Calculated properties

An O atom (bonded to 3 In and 1 Ga; to 2 In and 1 Ga without the defect; 3.64 Å from the defect) at an O vacancy holding one H (charge -1; as H on metal; the missing O was bonded to 1 In, 2 Ga and 1 Zn; nearest metals Ga at 1.3 Å, In at 1.7 Å, Zn at 2.7 Å, Ga at 3.1 Å and Zn at 3.3 Å) in amorphous In-Ga-Zn-O (In:Ga:Zn = 2:1:3) was studied in LAK on r2SCAN geometries (remark: such values missed their lab check; a learned potential made the glass; metals trap two of the electrons, and in HSE06 such forms are almost never as stable as charge +1), where its ¹⁷O C_Q equals -2.34 MHz. Within r2SCAN, an O atom (bonded to 3 In and 1 Ga; 2.44 Å from the defect) at interstitial H (charge -1; as H on metal; nearest metals Ga at 1.7 Å, In at 1.9 Å, Zn at 2.2 Å, Ga at 3.0 Å and In at 3.4 Å) in amorphous In-Ga-Zn oxide (In:Ga:Zn = 3:1:2) (remark: such values missed their lab check; a learned potential made the glass; the structure isn't a minimum in HSE06; usually not the lowest form at this charge) is found to have a ¹⁷O C_Q of -1.70 MHz and a quadrupolar asymmetry of 0.32. Within r2SCAN, an O atom (bonded to 3 In and 1 Zn at 2.07 to 2.45 Å) in amorphous In-Ga-Zn oxide (In:Ga:Zn = 4:2:3) (defect-free, quenched sample 3) (remark: such values missed their lab check; a learned potential made the glass) is found to have a ¹⁷O C_Q of 4.30 MHz and a quadrupolar asymmetry of 0.02. An O atom (bonded to 1 In and 3 Zn; 3.59 Å from the defect) at an O vacancy holding one H (charge +1; as H on metal; the missing O was bonded to 1 In, 1 Ga and 2 Zn; nearest metals Zn at 1.9 Å, Ga at 1.9 Å, In at 2.2 Å, Zn at 2.4 Å and In at 3.4 Å) in amorphous In-Ga-Zn-O (In:Ga:Zn = 1:1:2) was studied in r2SCAN (remark: such values missed their lab check; a learned potential made the glass), where its ¹⁷O C_Q equals 1.72 MHz and its quadrupolar asymmetry equals 0.48. Within HSE06 on r2SCAN geometries, an O atom (bonded to 1 In, 1 Ga and 1 Zn; 2.82 Å from the defect) at an O vacancy holding two H (charge +2; as one H on metal and a hydroxyl; the missing O was bonded to 2 Ga and 1 Zn; nearest metals Ga at 1.8 Å, Zn at 2.0 Å, Ga at 2.7 Å, Zn at 3.1 Å and Zn at 3.6 Å) in InGaZnO4 in a low-density amorphous state at 5.24 g/cm³ (remark: such values missed their lab check; a learned potential made the glass) is found to have a ¹⁷O C_Q of 5.84 MHz. An O atom (bonded to 2 In and 1 Ga; 2.86 Å from the defect) at interstitial H (charge +1; as a hydroxyl; nearest metals Zn at 2.4 Å, In at 2.6 Å, Ga at 2.6 Å, In at 2.8 Å and In at 3.1 Å) in amorphous In-Ga-Zn-O (In:Ga:Zn = 5:1:3) was studied in r2SCAN (remark: such values missed their lab check; a learned potential made the glass), where its ¹⁷O C_Q equals 5.27 MHz and its quadrupolar asymmetry equals 0.34. Within HSE06 on r2SCAN geometries, an O atom (bonded to 1 In and 2 Ga; 3.22 Å from the defect) at interstitial H (charge -1; as a hydroxyl; nearest metals Zn at 2.4 Å, Zn at 2.5 Å, Zn at 2.8 Å, In at 2.9 Å and Ga at 2.9 Å) in amorphous In-Ga-Zn-O (In:Ga:Zn = 1:3:2) (remark: such values missed their lab check; a learned potential made the glass; metals trap two of the electrons, and in HSE06 such forms are almost never as stable as charge +1) is found to have a ¹⁷O C_Q of 6.39 MHz. An O atom (bonded to 2 Ga and 1 Zn; 3.08 Å from the defect) at interstitial H (charge -1; as H on metal; nearest metals Ga at 1.6 Å, Ga at 2.4 Å, Ga at 2.7 Å, Ga at 2.8 Å and Zn at 3.4 Å) in amorphous In-Ga-Zn-O (In:Ga:Zn = 1:2:1) was studied in r2SCAN (remark: such values missed their lab check; a learned potential made the glass; usually not the lowest form at this charge), where its ¹⁷O C_Q equals 5.52 MHz and its quadrupolar asymmetry equals 0.79. An O atom (bonded to 2 Ga and 1 Zn at 1.84 to 2.02 Å) in amorphous In-Ga-Zn-O (In:Ga:Zn = 2:2:1) (defect-free, quenched sample 3) was studied in LAK on r2SCAN geometries (remark: such values missed their lab check; a learned potential made the glass), where its ¹⁷O C_Q equals 4.95 MHz. An O atom (bonded to 3 Ga; 2.51 Å from the defect) at interstitial H (charge +1; as a hydroxyl; nearest metals Ga at 2.4 Å, In at 2.5 Å, Ga at 2.6 Å, In at 2.7 Å and Ga at 2.8 Å) in indium gallium oxide (amorphous, 1 In per 2 Ga) was studied in LAK on r2SCAN geometries (remark: such values missed their lab check; a learned potential made the glass), where its ¹⁷O C_Q equals 6.15 MHz. An O atom (bonded to 3 In; 2.82 Å from the defect) at interstitial H (charge -1; as H on metal; nearest metals In at 1.8 Å, In at 2.0 Å, In at 3.1 Å, In at 3.4 Å and In at 3.4 Å) in In2O3 in the amorphous phase was studied in LAK on r2SCAN geometries (remark: such values missed their lab check; a learned potential made the glass; usually not the lowest form at this charge; includes a lasting rearrangement of the glass), where its ¹⁷O C_Q equals 4.08 MHz. Within LAK on r2SCAN geometries, an O atom (bonded to 2 Ga and 2 Zn at 1.89 to 2.05 Å) in amorphous In-Ga-Zn oxide (In:Ga:Zn = 2:1:1) (defect-free, quenched sample 4) (remark: such values missed their lab check; a learned potential made the glass; the sign means little, as η is near 1) is found to have a ¹⁷O C_Q of -2.68 MHz. Within LAK on r2SCAN geometries, an O atom (bonded to 4 In and 1 Zn at 1.94 to 2.56 Å) in indium zinc oxide (amorphous, 2 In per 1 Zn) (defect-free, quenched sample 1) (remark: such values missed their lab check; a learned potential made the glass) is found to have a ¹⁷O C_Q of 1.83 MHz. An O atom (bonded to 4 In; 3.26 Å from the defect) at an O vacancy (charge 0; the missing O was bonded to 3 In; nearest metals In at 1.7 Å, In at 2.0 Å, In at 2.1 Å, In at 3.7 Å and In at 3.7 Å) in indium gallium oxide (amorphous, 3 In per 1 Ga) was studied in HSE06 on r2SCAN geometries (remark: such values missed their lab check; a learned potential made the glass; the structure isn't a minimum in HSE06; it may ionize in a larger cell), where its ¹⁷O C_Q equals 1.97 MHz. An O atom (bonded to 2 In and 2 Zn; to 2 In and 1 Zn without the defect; 3.67 Å from the defect) at an O vacancy holding one H (charge -1; as H on metal; the missing O was bonded to 1 In, 1 Ga and 1 Zn; nearest metals Ga at 2.1 Å, Zn at 2.3 Å, Zn at 3.1 Å, In at 3.4 Å and Zn at 3.5 Å) in amorphous In-Ga-Zn-O (In:Ga:Zn = 1:3:6) was studied in LAK on r2SCAN geometries (remark: such values missed their lab check; a learned potential made the glass; it may ionize in a larger cell; metals trap two of the electrons, and in HSE06 such forms are almost never as stable as charge +1; the sign means little, as η is near 1), where its ¹⁷O C_Q equals -2.06 MHz. Within LAK on r2SCAN geometries, an O atom (bonded to 1 In and 2 Ga at 1.82 to 2.20 Å) in amorphous In-Ga-Zn-O (In:Ga:Zn = 2:3:1) (defect-free, quenched sample 1) (remark: such values missed their lab check; a learned potential made the glass) is found to have a ¹⁷O C_Q of 4.24 MHz.